Computed values

Within rev-vdW-DF2, O₂_S in free-standing monolayer 1T-HfS₂ (remark: a lower bound, as the guest's own compounds aren't counted; not checked against measurements) is found to have a formation energy at q = 0 under hafnium-rich conditions with O₂ gas as the oxygen source of -6.18 eV and a formation energy at q = 0 under sulfur-rich conditions with O₂ gas as the oxygen source of -3.82 eV.
rhenium atom replacing zirconium in a free-standing 1T-ZrS₂ monolayer was studied in r²SCAN+rVV10 (remark: a lower bound, as the guest's own compounds aren't counted; not checked against measurements), where its zero-charge defect formation energy, zirconium-rich growth conditions, bulk hcp Re as reference phase equals 4.96 eV and its zero-charge defect formation energy, sulfur-rich growth conditions, bulk hcp Re as reference phase equals -0.23 eV.
Within HSE06, an adatom of Cu on free-standing monolayer 2H-WSe2 (remark: not checked against measurements) is found to have an E_f(q = 0), μ_Cu = μ(fcc Cu) of 2.51 eV.
isolated silver adatom on an unsupported 2H-MoS₂ monolayer was studied in r²SCAN+rVV10 (remark: not checked against measurements), where its E_f(q = 0), μ_Ag = μ(fcc Ag) equals 2.29 eV.
Within HSE06, free-standing 2H-phase MoTe₂ monolayer with one Te atom replaced by NO (remark: a lower bound, as the guest's own compounds aren't counted; not checked against measurements) is found to have a formation energy of the defect in its neutral state, Mo-rich, with N from N₂ gas and O from O₂ gas of 0.34 eV and a formation energy of the defect in its neutral state, Te-rich, with N from N₂ gas and O from O₂ gas of 0.84 eV.
Within rev-vdW-DF2, N-site Ga substitutional in a freestanding hexagonal BN sheet (remark: depends on the cell's size; not checked against measurements) is found to have a formation energy when neutral (from solid Ga and N2 gas) of 8.32 eV.
nitrogen atom replacing sulfur in a free-standing 1T-PtS₂ monolayer was studied in r²SCAN+rVV10 (remark: a lower bound, as the guest's own compounds aren't counted; not checked against measurements), where its formation energy at q = 0 under platinum-rich conditions with N₂ gas as the nitrogen source equals 2.45 eV and its formation energy at q = 0 under sulfur-rich conditions with N₂ gas as the nitrogen source equals 3.00 eV.
Within r²SCAN+rVV10, Al on S's site in free-standing monolayer 1T-SnS2 (remark: the same atoms are lower as another defect; a lower bound, as the guest's own compounds aren't counted; not checked against measurements) is found to have an energy of formation when neutral, tin-rich, taking aluminum from its fcc crystal of 2.74 eV and an energy of formation when neutral, sulfur-rich, taking aluminum from its fcc crystal of 3.43 eV.
N on Zr's site in free-standing monolayer ZrNCl (β) was studied in rev-vdW-DF2 (remark: not checked against measurements), where its formation energy when neutral (from N2 gas and hcp Zr) equals 10.25 eV.
Within r²SCAN+rVV10, Se-site Ag in free-standing 2H-MoSe₂ single layer (remark: a lower bound, as the guest's own compounds aren't counted; not checked against measurements) is found to have an energy of formation when neutral, molybdenum-rich, taking silver from its fcc crystal of 2.26 eV and an energy of formation when neutral, selenium-rich, taking silver from its fcc crystal of 3.28 eV.
N-for-Te substitution in a freestanding monolayer of GaTe was studied in HSE06 (remark: a lower bound, as the guest's own compounds aren't counted; not checked against measurements), where its formation energy at q = 0 under gallium-rich conditions with N₂ gas as the nitrogen source equals 1.48 eV and its formation energy at q = 0 under tellurium-rich conditions with N₂ gas as the nitrogen source equals 2.41 eV.
Within rev-vdW-DF2, free-standing puckered GeS ML with Sb at one Ge site (remark: a lower bound, as the guest's own compounds aren't counted; not checked against measurements) is found to have an E^f[D^0] at the Ge-rich limit, with solid Sb as the Sb reservoir of 1.13 eV and an E^f[D^0] at the S-rich limit, with solid Sb as the Sb reservoir of 0.67 eV.
the vanadium substitutional V_Zr in free-standing ML 1T-ZrSe₂ was studied in HSE06 (remark: depends on the cell's size; a hybrid suits the metal reservoir poorly; not checked against measurements), where its formation energy when neutral (from bcc V and hcp Zr) equals 2.34 eV.
tellurium atom replacing selenium in a free-standing 1T-PtSe₂ monolayer was studied in rev-vdW-DF2 (remark: a lower bound, as the guest's own compounds aren't counted; not checked against measurements), where its E^f[D^0] at the Pt-rich limit, with solid Te as the Te reservoir equals -0.28 eV and its E^f[D^0] at the Se-rich limit, with solid Te as the Te reservoir equals 0.16 eV.
Within HSE06, an intralayer In interstitial in free-standing monolayer InSe (remark: the same atoms are lower as another defect; not checked against measurements) is found to have an E_f(q = 0), referenced to bulk In of 2.75 eV, a formation energy of the neutral defect under In-rich conditions of 2.75 eV and a formation energy of the neutral defect under Se-rich conditions of 4.04 eV.
N on Si's site in free-standing monolayer WSi2N4 was studied in HSE06 (remark: not checked against measurements), where its formation energy when neutral (from N2 gas and diamond-structure Si) equals 9.75 eV.